DFT results

| compound | space group | functional | remark | result | experiment |
|---|---|---|---|---|---|
| Cu(111) on top of Sc<sub>2</sub>Si<sub>2</sub>O<sub>7</sub>(110) | - | r2SCAN+rVV10 | this method failed a lab check: work of separation | work of separation W<sub>sep</sub> 0.751 J/m² | - |
| Zr2W3Re | R-3m | r²SCAN | - | bulk elastic modulus 235 GPa | - |
| YAlO<sub>3</sub>(001)/cubic LaAlO<sub>3</sub>(110) interface | - | r2SCAN+rVV10 with HSE06 band edges | - | band offset VBM(YAlO<sub>3</sub>) − VBM(LaAlO<sub>3</sub>) -0.0622 eV; band offset CBM(YAlO<sub>3</sub>) − CBM(LaAlO<sub>3</sub>) 2.42 eV | - |
| Ga<sub>0.3125</sub>In<sub>0.6875</sub>As/In<sub>0.5</sub>Ga<sub>0.5</sub>As<sub>0.75</sub>Sb<sub>0.25</sub> interface, coherently strained to (001)-oriented In<sub>0.75</sub>Al<sub>0.25</sub>As | - | HSE06 with spin–orbit coupling | - | band offset CBM(In<sub>0.5</sub>Ga<sub>0.5</sub>As<sub>0.75</sub>Sb<sub>0.25</sub>) − CBM(In<sub>0.6875</sub>Ga<sub>0.3125</sub>As) 0.196 eV; band offset VBM(In<sub>0.6875</sub>Ga<sub>0.3125</sub>As) − VBM(In<sub>0.5</sub>Ga<sub>0.5</sub>As<sub>0.75</sub>Sb<sub>0.25</sub>) -0.208 eV; calculated bandgap of Ga0.3125In0.6875As 0.405 eV; calculated bandgap of In<sub>0.5</sub>Ga<sub>0.5</sub>As<sub>0.75</sub>Sb<sub>0.25</sub> 0.393 eV | - |
| Na<sub>3</sub>Sb(0001) on top of SiC<sub>2</sub>N<sub>4</sub>(111) | - | r2SCAN+rVV10 | - | work of separation W<sub>sep</sub> 0.833 J/m²; shortest nearest-neighbour distance across the interface 2.41 angstrom; interface dipole Δ -0.747 eV | - |
| NaBr(100)/Ag<sub>3</sub>PS<sub>4</sub>(100) interface | - | r2SCAN+rVV10 with HSE06 band edges | - | band offset VBM(NaBr) − VBM(Ag<sub>3</sub>PS<sub>4</sub>) -1.48 eV; band offset CBM(NaBr) − CBM(Ag<sub>3</sub>PS<sub>4</sub>) 1.56 eV | - |
| Pt(110)/cubic ZnS(110) interface | - | r2SCAN+rVV10 with HSE06 band edges | this method failed a lab check: a barrier's change between two metals on one substrate | n-SBH 1.30 eV; p-SBH 2.11 eV | Pt on ZnS: Schottky barrier for electrons 1.84 eV (300 K, n-type) |
| Cu<sub>2</sub>S<sub>4</sub>SiSr | P3<sub>1</sub>21 | r²SCAN | - | heat of formation -1.08 eV/atom | - |
| Fm-3m SrF2(110) on Imma Zn2SnO4(001) [spinel (100)] | - | r2SCAN+rVV10 | - | work of separation W<sub>sep</sub> 1.29 J/m²; shortest nearest-neighbour distance across the interface 2.03 angstrom; interface dipole Δ -0.779 eV | - |
| CaO(100)/SrSe(100) interface | - | r2SCAN+rVV10 with HSE06 band edges | - | band offset VBM(CaO) − VBM(SrSe) -1.15 eV; band offset CBM(CaO) − CBM(SrSe) 1.23 eV | - |
| tetragonal CuO<sub>2</sub>Sr | - | r²SCAN | - | heat of formation -1.93 eV/atom | - |
| Fm-3m SrF2(111) on R-3m Cs2O(0001) | - | r2SCAN+rVV10 with HSE06 band edges | - | band offset VBM(SrF<sub>2</sub>) − VBM(Cs<sub>2</sub>O) -6.78 eV; band offset CBM(SrF<sub>2</sub>) − CBM(Cs<sub>2</sub>O) 0.0203 eV | - |
| Bi<sub>3</sub>Se<sub>4</sub>(0001) on top of BaF<sub>2</sub>(111), coincidence cell 2 | - | r2SCAN+rVV10 | - | shortest nearest-neighbour distance across the interface 3.06 angstrom; interface dipole Δ -0.0176 eV | - |
| CaFe2O4-type CaCo<sub>2</sub>O<sub>4</sub> | - | r²SCAN | - | crystal density 5.66 g/cm³; decomposition energy ΔE<sub>d</sub> (compound minus competing phases) 33 meV/atom; cohesive energy of the solid 5.16 eV/atom | - |
| monolayer Sb2Te3 on Cu(110) | - | r2SCAN+rVV10 | the sheet didn't stay whole | unrelaxed work of separation W<sub>sep</sub> 1.31 J/m²; monolayer–substrate separation 2.10 angstrom; contact work function 4.46 eV; ΔE<sub>vac</sub> on adding the sheet -0.175 eV | - |
| Fm-3m Pt(111) on R-3m B6As(10-11), fit 2 | - | r2SCAN+rVV10 with HSE06 band edges | this method failed a lab check: a barrier's change between two metals on one substrate | n-SBH 1.96 eV; p-SBH 1.43 eV | - |
| Ni(001) on Al2O3(01−12) (corundum structure) | - | r2SCAN+rVV10 with HSE06 band edges | - | n-SBH 4.18 eV | Ni on Al2O3 (amorphous): Schottky barrier for electrons 3.5 eV (ALD film on (100) Si, not crystallized, internal photoemission) |
| KF(100) on top of MnSe(100) | - | r2SCAN+rVV10 | - | work of separation W<sub>sep</sub> 0.465 J/m²; shortest nearest-neighbour distance across the interface 2.20 angstrom; interface dipole Δ -3.09 eV | - |
| Sb(01-12)/WSe<sub>2</sub> monolayer junction | - | r2SCAN+rVV10 | - | unrelaxed work of separation W<sub>sep</sub> 0.342 J/m²; monolayer–substrate separation 3.48 angstrom; contact work function 4.18 eV; ΔE<sub>vac</sub> on adding the sheet 0.0362 eV | - |
| orthorhombic perovskite-structured CaTiO<sub>3</sub>(100) with a Mo(110) overlayer | - | r2SCAN+rVV10 | - | equilibrium interfacial distance d<sub>0</sub> 1.45 angstrom | - |
| Al<sub>2</sub>O<sub>3</sub>(11−20) (corundum type) with an Al(111) overlayer | - | r2SCAN+rVV10 | this method failed a lab check: a work of adhesion's change between two substrates | work of separation W<sub>sep</sub> 1.07 J/m²; min(W<sub>sep</sub>, 2γ_metal) 1.07 J/m²; equilibrium wetting angle θ<sub>eq</sub> 87.7 ° | Al on Al2O3: work of adhesion 0.95 J/m² (liquid metal, at metal's melting point) |
| AlV3O9 | C2/c | HSE06 | - | calculated lowest direct bandgap 3.90 eV | - |
| LiF(100) on top of NaMgAs(001) | - | r2SCAN+rVV10 | - | work of separation W<sub>sep</sub> 0.295 J/m²; shortest nearest-neighbour distance across the interface 2.55 angstrom; interface dipole Δ -0.226 eV | - |
| Y<sub>4</sub>C<sub>5</sub>(110) on top of BaO(100) | - | r2SCAN+rVV10 | - | shortest nearest-neighbour distance across the interface 2.22 angstrom; interface dipole Δ 2.85 eV | - |